Computed values

Q: What does DFT (r2SCAN) give for the point defect Cr$_\text{Al}$ in monoclinic Al$_{7}$BN$_{8}$ (Cm, No. 8) (ordered alloy, Wyckoff position 4b, coordinated by 4 N at an average distance of 1.90 Å)?
A: The net atomic charge of Cr from Bader analysis, defect charge state +3 is 1.89 e, the net atomic charge of Cr from Bader analysis, defect charge state +2 is 1.82 e, the net atomic charge of Cr from Bader analysis, defect charge state +1 is 1.72 e, the net atomic charge of Cr from Bader analysis, defect charge state 0 is 1.56 e and the net atomic charge of Cr from Bader analysis, defect charge state -1 is 1.24 e.